HISS run on a Si vacancy with added 3 H near the interface of Si3N4 on Si(001), 3.8 Å into the Si from interface 1 (remark: one site in one model; not checked against measurements) finished: binding energy (positive if bound) relative to 3 free H atoms (charge +1 before and after) = 9.50 eV
r2SCAN+rVV10 run on parallel CdI2-type ZnBr2-on-HfSe2 bilayer, AbC AbC stacked, stacking written from the bottom layer up, anion sites capitalized, lattice mismatch fully accommodated by strain (remark: not checked against measurements) finished: valence band maximum relative to the vacuum above (at Γ) = -5.791 eV, share of the valence band maximum on layer 1 from the bottom = 100 %, share of the valence band maximum on layer 2 from the bottom = 0.00 %, conduction band minimum relative to the vacuum above (at M) = -4.894 eV, share of the conduction band minimum on layer 1 from the bottom = 99 %, share of the conduction band minimum on layer 2 from the bottom = 1 %
r2SCAN run on V_O near the m-HfO2(001)/a-SiO2 interface, 2.2 Å into the amorphous SiO2 from interface 1, total charge 0, reaction: among the atoms of Si-Si + HCl, a step that breaks Si-Si and Cl-H and forms Hf-Cl, Hf-O, Si-Cl, Si-O and Si-H (remark: one path at one site in one model; not checked against measurements) finished: reaction energy (final less initial state) = -2.15 eV
CCSD(T)//ωB97X-D3(BJ) run on gas-phase negative ion formation via e⁻ + Nb(SiH3)Cl4 → Nb(SiH3)Cl3⁻ + Cl (remark: not checked against measurements) finished: thermochemical threshold energy at 0 K = 0.76 eV
RPBE//rev-vdW-DF2 run on reaction Ni(EtCp)2(g) + SiH3N(CH3)2(g) → NiSi(s) + 2 cyclo[C(CHCH3)CHCHCHCH](g) + CH3NCH2(g) + 3 H2(g) (remark: this method missed its lab check, putting depositions too far uphill) finished: electronic reaction energy = 1.31 eV, reaction free energy with each gas at 1 bar (200 °C) = -1.75 eV, reaction free energy with each gas at 1 bar (300 °C) = -2.27 eV, reaction free energy with each gas at 1 bar (400 °C) = -2.80 eV
HSE06 run on interstitial H near the SiO2/GaN(1-100) interface, on the a-SiO2 side, 3.5 Å from interface 2, bonds: 1 O at charge +1, 1 Si at charge -1 (remark: one site in one model; this method missed its lab check) finished: isotropic H-1 hyperfine coupling of the atom with the most spin (charge state 0) = 1458.8 MHz
a mean-field microkinetic model on r2SCAN+rVV10//rev-vdW-DF2 (worse than guessing on published processes) run on thermal atomic layer deposition of Ru on Ru(0001) from Ru(PF3)5 and O2, with Ru(PF3)5 dosed first, doses: 10 Pa for 2 s then 100 Pa for 10 s, with 5 s purges (remark: this model missed its lab check; self-limited growth, with solid RuO2 favoured) finished: net Ru growth per cycle (300 °C) = 0.33 atoms/nm²
r2SCAN run on wurtzite ZnO, phosphorus substituting for oxygen (P_O), net spin moment: 0 μB for charge +3, 1 μB for charge +2, metastable defect configuration for charge +3 (remark: the same atoms are lower as another defect; it has rearranged away from the named sites; one charge is never the lowest (negative U)) finished: mass-weighted displacement ΔQ between the charge states (+3/+2) = 17.95 amu^½ Å, largest displacement of an atom between the charge states (+3/+2) = 1.78 Å
r2SCAN ΔSCF on r2SCAN+rVV10 geometries run on bare InP(110), O atom (in O3Ru; bonded to Ru, and to In of the surface) of reacted RuO4 (split into O3Ru (on In and P) and O (on In and P)), coverage 0.68 per nm² (remark: its lab check passed, but had no case like this; other products may be lower; less sure, as electrons probably drifted into a level that the hole pulls down) finished: core-level O 1s binding energy (from the vacuum level of the adsorbate-free surface, calibrated to one measured line) = 535.07 eV
LDA on r2SCAN+rVV10 geometries run on a shorted capacitor of polar (Pca21) Hf0.5Zr0.5O2 (001) between O-ended RuO2(100) electrodes, 8 cation planes thick, ordered alloy, rutile RuO2 strained to fit the film, abrupt single-domain model, polarization counted from cubic fluorite, with 1 O removed for each outermost cation at its top interface, at the top electrode (remark: the same calculation in r2SCAN+rVV10 missed its lab check; an electrode reconstructed; sensitive to spin; includes any change in the interface's bonding) finished: change in the electron barrier on polarization switching (pointing away from the electrode minus toward it) = -0.14 eV
HSE06 run on rutile SnO2, niobium-aluminum pair (Nb_Sn–Al_Sn), lowest-energy structure taken separately for each charge (remark: not checked against measurements) finished: transition level above valence band (+1/0) = 0.38 eV, pressure coefficient of the transition level's height above the valence band (+1/0) = -7 meV/GPa, pressure coefficient of the transition level's depth below the conduction band (+1/0) = 62 meV/GPa
HSE06 on r2SCAN geometries run on In2O3 in the amorphous phase, O atom (bonded to 4 In at 2.12 to 2.17 Å), pristine, quenched model 6 (remark: such values missed their lab check; a learned potential made the glass; the sign means little, as η is near 1) finished: quadrupole coupling C_Q of ¹⁷O = 1.86 MHz